First-principles data

MS-B86bl gives PdIn$_{8}$ in I4/mmm, No. 139 a computed band gap of 0.00 eV.

HSE06+BSE gives Cs$_{3}$ScF$_{6}$ in Fm$\bar{3}$m, No. 225 a binding energy of the lowest direct exciton of 2.319 eV, an energy of the lowest bright exciton of 6.213 eV and a refractive index at 589 nm with excitons of 1.557.